formula, case, method, remark, defect-induced shift in the O 1s binding energy of the same atom [eV]
sandwich of non-crystalline Al2O3 between TiN(001) slabs (oxygen content raised by 5.2 atoms per nm²), O atom (bonded to 2 Al at 1.78 to 1.80 Å and 1 Ti at 2.03 Å; 3.0 Å from the defect's centre; 2.1 Å into the amorphous Al2O3 from the electrode's outer plane) at an N vacancy (in the electrode's outer plane) in a stack, LAK ΔSCF on r2SCAN geometries, "atoms' shifts narrowly missed their lab check; one small model of the interface; the stack has a lower, rebuilt form; includes a wider rearrangement of the stack; atoms move off their sites", 1.67